First-principles data

With r2SCAN+rVV10, we obtain for the reaction Mo(PhEt)2 → C16H19Mo* + H* (by C-H scission; Mo(PhEt)2 = bis(ethylbenzene)molybdenum) at a full inhibitor layer of acetylacetone (enol) (bound by Hacac → C5H7O2* + ½ H2; 2.7 per nm²), less one molecule per cell, on clean W(110) (1.48 nm² cell) a C–H distance of the forming or breaking bond in the activated complex of 1.44 Å, a H–W distance of the forming or breaking bond in the activated complex of 3.82 Å and a C–W distance of the forming or breaking bond in the activated complex of 2.23 Å. Calculations on C2H2(ads) → CHC(ads) + H(ads) on Si-terminated TaSi2(10-12) with r2SCAN+rVV10//rev-vdW-DF2 (remark: the same calculation in rev-vdW-DF2 missed its lab check) yield a forward barrier E_a,fwd, referenced to the adsorbed reactant of 0.98 eV and a transition-state level on the energy profile, with the gas-phase reactant as zero of -1.86 eV.